With r2SCAN ΔSCF on r2SCAN+rVV10 geometries, we obtain for a C atom (in C4H10Al; bonded to 3 H and C; one of 2 alike) of reacted AlEt3 (split into C4H10Al (on O) and C2H5 (on Si)) on amorphous SiO2 with 4.1 Si-CH3 per nm² (coverage 0.69 per nm²) (remark: not checked against measurements; one small patch, and a learned potential made the glass; other products may be lower) a C 1s XPS chemical shift vs. C bonded to 3 H and one C in gaseous triethylaluminium of -0.16 eV, an initial-state part of the C 1s shift (relative to C bonded to 3 H and C in gaseous AlEt3) of 0.37 eV and a final-state (screening) part of the C 1s shift (relative to C bonded to 3 H and C in gaseous AlEt3) of -0.53 eV.

Calculations on a C atom (in C12H31N4W; bonded to N and 3 C; one of 2 alike) of reacted W(NtBu)2(NMe2)2 (turned into C12H31N4W (with H from the slab, on O)) on amorphous Al₂O₃ surface with OH at an areal density of 7.2 nm⁻² (coverage 0.45 per nm²) with PBEsol ΔSCF on r2SCAN+rVV10 geometries (remark: not checked against measurements; one small patch, and a learned potential made the glass; the surface is metastable, as it has a lower form; other products may be lower) yield a core-level C 1s binding-energy shift (relative to C bonded to N and 3 C in gaseous W(NtBu)2(NMe2)2) of 0.33 eV.